Calculated properties

CuIrRbCs3C4 [P3m1] by DFT-PBE (remark: doubtful: it includes the strain energy of another functional's geometry) → alloy formation enthalpy from the P-3m1 parent compounds Rb4IrCuC4 and Cs4IrCuC4 2.573 meV atom⁻¹